m-hafnium dioxide, hafnium-site niobium next to hafnium-site tin, charge -2, spin 1/2, about C1 symmetry, nucleus: Nb with 7 O at 1.95 to 2.28 Å, part of the defect and with the most spin by HSE06 (remark: transition-metal guests' couplings missed their lab check; the orbital term is left out, and may be large) -> axial ⁹³Nb hyperfine coupling b (A∥ = a + 2b) -102 MHz